Calculated properties

Formula	Case	Method	Remark	Energy relative to the polar Pca21 film [meV per formula unit]
polar Pca2₁ phase of ZrO2 with 3.12 cat.% Ba and compensating vacancies on 1.56% of O sites	clamped to the polar phase's (111) plane at +3% biaxial strain, in its own lowest orientation, one quasi-random Zr31BaO63 cell	r2SCAN	not checked against measurements	0.0
tetragonal (P42/nmc) ZrO2 with Mg on 3.12% of the cation sites and compensating vacancies on 1.56% of the O sites	clamped to the polar phase's (001) plane at 0% biaxial strain, in its own lowest orientation, one quasi-random Zr31MgO63 cell	HSE06 on r²SCAN+rVV10 geometries	the same calculation in r2SCAN+rVV10 missed its lab check	27.8
Ba-doped m-HfO2 (P21/c), 3.12 cat% Ba, with 1.56% compensating O vacancies	clamped to the polar phase's (001) plane at +1% biaxial strain, in its own lowest orientation, one quasi-random Hf31BaO63 cell	r²SCAN+rVV10	not checked against measurements	-27.7
antipolar Pbca phase of Hf0.5Zr0.5O2 with 6.25% Ti substitution on the cation sublattice	clamped to the polar phase's (001) plane at +1% biaxial strain, in its own lowest orientation, one quasi-random Hf15Zr15Ti2O64 cell	r²SCAN+rVV10	not checked against measurements	-13.8
tetragonal (P42/nmc) Hf0.5Zr0.5O2 with Al on 6.25% of the cation sites and compensating vacancies on 1.56% of the O sites	clamped to the polar phase's (001) plane at -2% biaxial strain, in its own lowest orientation, one quasi-random Hf15Zr15Al2O63 cell	PBEsol	the same calculation in r2SCAN+rVV10 missed its lab check	10.9
antipolar orthorhombic (Pbca) ZrO2 doped with 6.25 cat.% Sc, charge-compensated by oxygen vacancies on 1.56% of the O sites	clamped to the polar phase's (001) plane at +2% biaxial strain, in its own lowest orientation, one quasi-random Zr30Sc2O63 cell	r²SCAN+rVV10	not checked against measurements	-19.4
antipolar Pbca phase of ZrO2 with 6.25% Ce substitution on the cation sublattice	clamped to the polar phase's (111) plane at 0% biaxial strain, in its own lowest orientation, one quasi-random Zr30Ce2O64 cell	PBEsol	not checked against measurements	-6.7
monoclinic HfO2, space group P21/c	clamped to the polar phase's (011) plane at +3% biaxial strain, in its own lowest orientation	r2SCAN	not checked against measurements	-12.7
antipolar orthorhombic (Pbca) ZrO2 with Sr on 3.12% of the cation sites and compensating vacancies on 1.56% of the O sites	clamped to the polar phase's (111) plane at +1% biaxial strain, in its own lowest orientation, one quasi-random Zr31SrO63 cell	LDA	not checked against measurements	-6.7
polar o-ZrO2 with 6.25% of the cations replaced by Ti	clamped to the polar phase's (001) plane at -2% biaxial strain, in its own lowest orientation, one quasi-random Zr30Ti2O64 cell	r2SCAN	not checked against measurements	-14.6
monoclinic (P21/c) ZrO2 with Ca on 3.12% of the cation sites and compensating vacancies on 1.56% of the O sites	clamped to the polar phase's (001) plane at -3% biaxial strain, in its own lowest orientation, one quasi-random Zr31CaO63 cell	PBEsol	not checked against measurements	-32.0
monoclinic Hf0.5Zr0.5O2, space group P21/c, with Ce substituted on 6.25% of the cation sublattice	clamped to the polar phase's (001) plane at -2% biaxial strain, in its own lowest orientation, one quasi-random Hf15Zr15Ce2O64 cell	r²SCAN+rVV10	not checked against measurements	-14.2
Ca-doped m-HfO2 (P21/c), 3.12 cat% Ca, with 1.56% compensating O vacancies	clamped to the polar phase's (001) plane at -2% biaxial strain, in its own lowest orientation, one quasi-random Hf31CaO63 cell	PBEsol	not checked against measurements	-41.6
polar Pca2₁ phase of Hf0.5Zr0.5O2 with 6.25 cat.% La and compensating vacancies on 1.56% of O sites	clamped to the polar phase's (111) plane at +3% biaxial strain, in its own lowest orientation, one quasi-random Hf15Zr15La2O63 cell	r2SCAN	not checked against measurements	0.0
polar Pca2₁ phase of Hf0.5Zr0.5O2 with 6.25 cat.% Gd and compensating vacancies on 1.56% of O sites	clamped to the polar phase's (001) plane at 0% biaxial strain, in its own lowest orientation, one quasi-random Hf15Zr15Gd2O63 cell	HSE06 on r²SCAN+rVV10 geometries	not checked against measurements	0.0
antipolar orthorhombic (Pbca) HfO2 with Si on 6.25% of the cation sites	clamped to the polar phase's (001) plane at -1% biaxial strain, in its own lowest orientation, one quasi-random Hf30Si2O64 cell	PBEsol	not checked against measurements	10.4
antipolar Pbca phase of ZrO2 with 6.25% Ge substitution on the cation sublattice	clamped to the polar phase's (001) plane at +2% biaxial strain, in its own lowest orientation, one quasi-random Zr30Ge2O64 cell	HSE06 on r²SCAN+rVV10 geometries	not checked against measurements	54.7
aluminum-doped tetragonal ZrO2 (space group P42/nmc) with Al on 6.25% of its cation sites and compensating vacancies on 1.56% of its O sites	clamped to the polar phase's (001) plane at -1% biaxial strain, in its own lowest orientation, one quasi-random Zr30Al2O63 cell	PBEsol	the same calculation in r2SCAN+rVV10 missed its lab check	-2.0
polar orthorhombic (Pca21) ZrO2 with Gd on 6.25% of the cation sites and compensating vacancies on 1.56% of the O sites	clamped to the polar phase's (001) plane at 0% biaxial strain, in its own lowest orientation, one quasi-random Zr30Gd2O63 cell	HSE06 on r²SCAN+rVV10 geometries	not checked against measurements	0.0
Al-doped m-HfO2 (P21/c), 6.25 cat% Al, with 1.56% compensating O vacancies	clamped to the polar phase's (001) plane at +2% biaxial strain, in its own lowest orientation, one quasi-random Hf30Al2O63 cell	LDA	not checked against measurements	-77.0
antipolar orthorhombic (Pbca) HfO2 with Ce on 6.25% of the cation sites	clamped to the polar phase's (111) plane at -1% biaxial strain, in its own lowest orientation, one quasi-random Hf30Ce2O64 cell	r²SCAN+rVV10	not checked against measurements	-15.6
monoclinic Hf0.5Zr0.5O2, space group P21/c, with Ge substituted on 6.25% of the cation sublattice	clamped to the polar phase's (001) plane at -1% biaxial strain, in its own lowest orientation, one quasi-random Hf15Zr15Ge2O64 cell	LDA	not checked against measurements	-33.2
ZrO2, o-phase, Pbca, antipolar	clamped to the polar phase's (001) plane at +3% biaxial strain, in its own lowest orientation	r²SCAN+rVV10	not checked against measurements	-22.1
monoclinic (P21/c) ZrO2 with Si on 6.25% of the cation sites	clamped to the polar phase's (111) plane at +1% biaxial strain, in its own lowest orientation, one quasi-random Zr30Si2O64 cell	r²SCAN+rVV10	not checked against measurements; the polar phase is strongly distorted; the monoclinic phase is strongly distorted	52.3
polar orthorhombic (Pca21) ZrO2 with Y on 6.25% of the cation sites and compensating vacancies on 1.56% of the O sites	clamped to the polar phase's (001) plane at -1% biaxial strain, in its own lowest orientation, one quasi-random Zr30Y2O63 cell	LDA	not checked against measurements	0.0
magnesium-doped tetragonal HfO2 (space group P42/nmc) with Mg on 3.12% of its cation sites and compensating vacancies on 1.56% of its O sites	clamped to the polar phase's (001) plane at -3% biaxial strain, in its own lowest orientation, one quasi-random Hf31MgO63 cell	r2SCAN	the same calculation in r2SCAN+rVV10 missed its lab check; the tetragonal cell is distorted, and is tetragonal only on average	23.5
HfO2 in the orthorhombic Pbcn structure with 3.12% Sr on the cation sublattice and 1.56% charge-compensating vacancies on the O sublattice	clamped to the polar phase's (001) plane at -3% biaxial strain, in its own lowest orientation, one quasi-random Hf31SrO63 cell	r2SCAN	not checked against measurements	-25.2
non-polar Pbcn phase of Hf0.5Zr0.5O2	clamped to the polar phase's (001) plane at 0% biaxial strain, in its own lowest orientation, one quasi-random Hf16Zr16O64 cell	r2SCAN	not checked against measurements	62.8
polar Pca2₁ phase of Hf0.5Zr0.5O2 with 6.25 cat.% Y and compensating vacancies on 1.56% of O sites	clamped to the polar phase's (001) plane at +2% biaxial strain, in its own lowest orientation, one quasi-random Hf15Zr15Y2O63 cell	LDA	not checked against measurements	-13.3
tetragonal (P42/nmc) Hf0.5Zr0.5O2 with Si on 6.25% of the cation sites	clamped to the polar phase's (001) plane at -2% biaxial strain, in its own lowest orientation, one quasi-random Hf15Zr15Si2O64 cell	PBEsol	the same calculation in r2SCAN+rVV10 missed its lab check; the tetragonal cell is distorted, and is tetragonal only on average	-34.6
polar orthorhombic (Pca21) Hf0.5Zr0.5O2 with Ca on 3.12% of the cation sites and compensating vacancies on 1.56% of the O sites	clamped to the polar phase's (111) plane at -3% biaxial strain, in its own lowest orientation, one quasi-random Zr16Hf15CaO63 cell	r²SCAN+rVV10	not checked against measurements	-0.3
antipolar orthorhombic (Pbca) Hf0.5Zr0.5O2 doped with 3.12 cat.% Mg, charge-compensated by oxygen vacancies on 1.56% of the O sites	clamped to the polar phase's (111) plane at -3% biaxial strain, in its own lowest orientation, one quasi-random Zr16Hf15MgO63 cell	r2SCAN	not checked against measurements	-20.2